DFT results

According to HSE, AgAlSiSe4 (I-4, #82) has a bulk modulus of 35 GPa. According to r²SCAN+rVV10, C at the N position (site 2 of 2) in Hf5N4 (R-3m, #166) (site fraction 1/16) has an electronic DOS in a window of about ±0.4 eV centered on the Fermi energy of 0.391 states/eV per atom. According to r²SCAN+D3(BJ), a 2D slab of HfTe2 (R-3m, #166) (number of layers: 1) has a mean NN distance of 2.883 Å, a thickness between the outermost atoms of 3.486 Å and a length of lattice vector a of 3.977 Å. According to GGA-PBEsol, Sc2HfGa (P4/mmm, #123) has a ΔHf of -0.3 eV/atom. At the PET-MAD-S 1.6+D3(BJ) (machine-learned potential) level, Ca2CdSb2(010) (Cmc2_1, #36) (8.6 Å thick film) shows a specific surface energy of 0.8 J/m2. At the HISS level, Zr2TiIr2In3(010) (Amm2, #38) (6.4 Å thick film) shows a calculated electronic band gap of 0.0 eV. According to LDA, Ca2Pd2Al4SiGe (Amm2, #38) (remark: doubtful: it includes the strain energy of another functional's geometry) has a ΔHf of -0.7 eV/atom. According to OFR2, Fe11Si5 (Pm-3m, #221) (remark: doubtful: the average over energy may be far from the value at the Fermi level itself, and can even change the other way) has a spin polarization near the Fermi level of 46.17 %. At the HSE level, TiNb2Cu(110) (P4mm, #99) (9.2 Å thick film) shows a calculated electronic band gap of 0.0 eV. At the rVV10 level, Ga substituting for Al in V2Ir3Al (P4/mmm) (1 in 4) shows an electronic DOS in a window of about ±0.4 eV centered on the Fermi energy of 0.786 states/eV per atom. According to GGA-PBEsol, Sr at the Ca position in ordered Ba0.5Ca0.5 (R-3m, #166) (site fraction 1/16) has an electronic DOS in a window of about ±0.4 eV centered on the Fermi energy of 1.468 states/eV per atom. At the HSE level, NbVMo3(001) (Cmcm, #63) (6.6 Å thick film) shows an electron work function of 4.7 eV. At the r²SCAN+rVV10 level, H at the O position in corundum-type V2O3 (site fraction 1/24) shows an electronic DOS in a window of about ±0.4 eV centered on the Fermi energy of 0.430 states/eV per atom, a spin polarization near the Fermi level of 98.97 %, a cell spin magnetic moment of 33 μB and a largest local spin magnetic moment μ_spin of 1.759 μB. According to r²SCAN+D3(BJ), a neutral Al antisite on the Sc site in ScAlCl6 (R3, #146) (periodic cell with 32 atoms) has a mean radial shift ⟨Δr⟩ of the defect's first neighbours (negative if inward) of -0.152 Å and a maximum host-atom displacement of 0.170 Å. According to HISS, ordered Ga0.6Al0.4P(100) (C2, #5) (8.6 Å thick film) has a calculated electronic band gap of 2.1 eV. According to SCAN0, a neutral vacancy on the As sublattice (site 2 of 5) in In4Al2PAs5 (P3m1, #156) (periodic cell with 36 atoms) (remark: doubtful) has a cell spin magnetic moment of 1 μB.